Simulation summary

When S incorporated on the P sublattice (next to 1 Al and 3 Ga) in rhombohedral Ga2Al3N3P2 (space group #160) (1 in 8) is calculated with r2SCAN+SOC, the density of states within about 0.4 eV of the Fermi energy is 0.077 states/eV per atom.
We ran DFT-PBEsol on the (10-10) surface of Nb2PtAl3 (space group P63/mmc) (9.0 Å film) and found that its computed energy gap is 0.00 eV.
We ran DFT-HSE06 on the (110) surface of Co5GaAl4 (space group P4/mmm) (8.0 Å film) and found that its computed energy gap is 0.00 eV.
When tetragonal CrAg3S4 (space group #121) is calculated with DFT-HSE06, the density of states within about 0.4 eV of the Fermi energy is 0.335 states/eV per atom, the spin polarisation of the electronic states near the Fermi level is 73.82 % and the largest on-site spin moment is 1.975 Bohr magnetons.
We ran DFT (LDA) on Ge substituting for Ga in Sr3TaGa2O9 (space group P-3m1) (1 in 4) (remark: doubtful: it includes the strain energy of another functional's geometry) and found that its substitution energy E_sub is -1.26 eV.
We ran BEEF-vdW on Si incorporated on the Sn sublattice in hexagonal Fe3Sn (25% Si) and found that its density of states within about 0.4 eV of the Fermi energy is 0.718 states/eV per atom, its spin polarisation of the electronic states near the Fermi level is -26.66 %, its cell spin magnetic moment is 27.6 Bohr magnetons and its largest on-site spin moment is 2.390 Bohr magnetons.
When a neutral vacancy on the Ta sublattice in trigonal Ta2NbB6 (space group #162) (27-atom cell, from the pure elements) is calculated with rMS-RPBEl, the ΔEf is 0.87 eV.
We ran EAM (force field) on tetragonal FeCo2Pt3Ni2 (space group #99) (remark: doubtful: it relaxed to a cell whose proportions differ from the given one's by over 8%; without LO-TO splitting) and found that its ω_max(Γ) is 308 cm-1.
We ran DFT-PBEsol on orthorhombic Zr2TiIr2In3 (space group #38) and found that its density of states within about 0.4 eV of the Fermi energy is 0.475 states/eV per atom.
We ran DFT-HSE06 on Hf incorporated on the Zr sublattice (site 2 of 3) in monoclinic Zr3Ta4C7 (space group #8) (1 in 9) and found that its substitution energy E_sub is -0.10 eV.
We ran SG4 on a sheet of Mo3S2Se3Te (space group Cm) (1 layer) (remark: doubtful) and found that its ionization potential (IP) is 4.96 eV.
We ran DFT-r2SCAN on a neutral Cd vacancy in a sheet of VCdI4 (36-atom cell, from the pure elements) and found that its ΔEf is 1.95 eV.
We ran vdW-DF3-opt2 on Sc incorporated on the Zr sublattice (site 1 of 2) in trigonal HfZrSe2Te2 (space group #156) (1 in 6) and found that its density of states within about 0.4 eV of the Fermi energy is 0.241 states/eV per atom.
We ran DFT-r2SCAN on cubic CoNi3Mn4 (space group #229) and found that its computed energy gap is 0.00 eV.
We ran r2SCAN+D3(BJ) on Sn substituting for Si in Ge9Si (space group I-4) (1 in 4) (remark: doubtful: it includes the strain energy of another functional's geometry) and found that its substitution energy E_sub is 0.25 eV.
When monoclinic Zn3SeTe2 (010) (space group #9) (12.6 Å film) is calculated with DFT-HSE06, the computed energy gap is 2.43 eV.